Computed values

Calculations on orthorhombic KBa5Po(BO3)3 (Iba2, No. 45) with HSE yield a computed E_g of 1.56 eV.
Calculations on orthorhombic W4Co2InSn (Cmcm, No. 63) with r²SCAN yield a net spin moment of 0.00 μ_B/atom.
Calculations on orthorhombic RbCuThSeS2 (Cmcm, No. 63) with HSE yield an atomic volume of 28.2 Å³/atom.
Calculations on a (010) slab of monoclinic RhTa7Nb7ReO40 (Cm, No. 8) with r²SCAN yield a γ_surf of 1.12 J/m².
Calculations on orthorhombic Rh4Pd2Be5 (Cmmm, No. 65) with r²SCAN yield a K_0 of 198 GPa.
Calculations on the (211) surface of SiTe2 (I-43m) with r²SCAN (remark: perhaps lowered by a distortion) yield a γ_surf of 0.26 J/m².
With r²SCAN, we obtain for cubic Hf4Fe4Sn3Sb (P-43m, No. 215) a formation energy per atom of -0.20 eV/atom.
Calculations on hexagonal ZnTa4S8 (P6_3/mmc, No. 194) with r²SCAN yield an atomic volume of 18.5 Å³/atom.
Calculations on triclinic Ca4Cd3ZnHf8O24 (P-1, No. 2) with r²SCAN yield a computed E_g of 4.25 eV.
With GGA-PBEsol, we obtain for the (001) surface of ScTiGe (P4/nmm) a vacuum work function of 3.16 eV.
With r2SCAN+rVV10, we obtain for a (110) slab of tetragonal PbCdI4 (I4_1/a, No. 88) a γ_surf of 0.22 J/m².
With r²SCAN, we obtain for cubic Ni24Ru3OsZn4 (Pm-3m, No. 221) a formation energy per atom of -0.01 eV/atom.